MACE-MPA-0 (machine-learned potential) run on Zr8Zn4In3Ga (space group Immm) finished: Debye temperature from elastic constants = 294.1 K
DFT (PBEsol) run on Ba2Ir3O8 (space group C2/m) finished: Debye temperature from elastic constants = 272.5 K
MACE-MPA-0 (machine-learned potential) run on orthorhombic Sc-Hf compound Sc3Hf (space group Pmmn, orthorhombic) finished: Debye temperature from elastic constants = 328.2 K
SevenNet-0 (machine-learned potential) run on Pr2Ag2O5 (space group C2/m) finished: Debye temperature from elastic constants = 282.9 K
DFT (PBEsol) run on orthorhombic lanthanum copper oxide LaCuO3 (space group Pbcm, orthorhombic) finished: Debye temperature from elastic constants = 413.9 K
DFT (PBEsol) run on triclinic Ag-In compound Ag13In2 (space group P-1, triclinic) finished: Debye temperature from elastic constants = 223.0 K
PET-OMAD-S (machine-learned potential) run on triclinic Ti4CN2 (space group P1, triclinic) finished: Debye temperature from elastic constants = 756.3 K
DFT (PBEsol) run on KLi2SbSe4 (space group I-42m) finished: Debye temperature from elastic constants = 193.4 K
DFT (PBEsol) run on orthorhombic V-Ni compound VNi5 (space group Cmmm, orthorhombic) finished: Debye temperature from elastic constants = 522.1 K
DFT (PBEsol) run on monoclinic ordered Nb2Se1.5S1.5 (space group Pm, monoclinic) finished: Debye temperature from elastic constants = 355.3 K
PET-OMat-S (machine-learned potential) run on monoclinic Ga3PAs2 (space group Pm, monoclinic) finished: Debye temperature from elastic constants = 344.1 K
DFT (PBEsol) run on triclinic Ga3In4Te6Se (space group P-1, triclinic) finished: Debye temperature from elastic constants = 195.4 K
r2SCAN meta-GGA run on triclinic Rh-Co-Ni-Ru compound Rh4Co6NiRu (space group P-1, triclinic) (remark: doubtful) finished: Debye temperature from elastic constants = 439.7 K
DFT (PBEsol) run on rhombohedral ordered ZnS0.25Se0.5Te0.25 (space group R3m, rhombohedral) finished: Debye temperature from elastic constants = 271.8 K
DFT (PBEsol) run on orthorhombic Ti-Cr-Ga compound Ti6CrGa5 (space group Immm, orthorhombic) finished: Debye temperature from elastic constants = 418.5 K
PET-MAD-S 1.6+D3(BJ) (machine-learned potential) run on orthorhombic Ag2SrTeS (space group Cmcm, orthorhombic) finished: Debye temperature from elastic constants = 178.2 K
r2SCAN meta-GGA run on SrLaAgTe3 (space group P21/m) finished: Debye temperature from elastic constants = 180.6 K
DFT (PBEsol) run on tetragonal Mo-Ni-Cu compound MoNiCu2 (space group P4mm, tetragonal) finished: Debye temperature from elastic constants = 435.7 K
EAM (force field) run on Pt4Au4MgAg7 (space group R3m) finished: Debye temperature from elastic constants = 211.7 K
r2SCAN meta-GGA run on Cs2GeBrCl4I (space group I4mm) finished: Debye temperature from elastic constants = 133.5 K
r2SCAN meta-GGA run on orthorhombic Zr-Nb-Bi compound ZrNbBi (space group Fmmm, orthorhombic) finished: Debye temperature from elastic constants = 207.5 K
DFT (PBEsol) run on monoclinic calcium yttrium zirconium nitride Ca3YZr2N6 (space group C2/m, monoclinic) finished: Debye temperature from elastic constants = 628.5 K
r2SCAN meta-GGA run on monoclinic Sr2KCsSTe2 (space group Cm, monoclinic) finished: Debye temperature from elastic constants = 132.5 K
DFT (PBEsol) run on tetragonal ordered Pd3PtZn1.5Cd0.5 (space group I4mm, tetragonal) finished: Debye temperature from elastic constants = 307.4 K